- CoNi2Ir8 in C2/m: r2SCAN free-carrier plasma frequency 2.98 eV, Fermi velocity vF (rms) 2.21 ×10⁵ m/s, electrical resistivity times electron MFP 13.6 ×10⁻¹⁶ Ω m², smallest principal plasma frequency 2.56 eV, maximum plasma energy ħω_p 3.27 eV, ρ0λ along the best axis 11.2 ×10⁻¹⁶ Ω m²